DFT results

When tetragonal Ga2Y3Mg in P4/mmm is calculated with DFT-r2SCAN, the single-crystal elastic constant C33 is 78.83 GPa, the single-crystal elastic constant C44 is 54.87 GPa, the ν (Hill average) is 0.250, the longitudinal sound speed in the polycrystalline material is 4.655 km s⁻¹, the v_t (polycrystal) is 2.688 km s⁻¹ and the Debye temperature Θ_D from the average sound velocity is 307.3 K.
When monoclinic Bi2AgF8 in C2/m is calculated with DFT-r2SCAN, the volume is 13 Å³/atom.